Calculations on an O atom (bonded to 1 In, 1 Ga and 1 Zn; 3.46 Å from the defect) at an O vacancy (charge 0; the missing O was bonded to 2 In, 1 Ga and 1 Zn; nearest metals In at 1.9 Å, Zn at 2.0 Å, Ga at 2.0 Å, In at 2.1 Å and Zn at 3.3 Å) in amorphous InGaZnO4 with LAK on r2SCAN geometries (remark: such values missed their lab check; a learned potential made the glass) yield a ¹⁷O quadrupolar coupling constant C_Q of 4.35 MHz.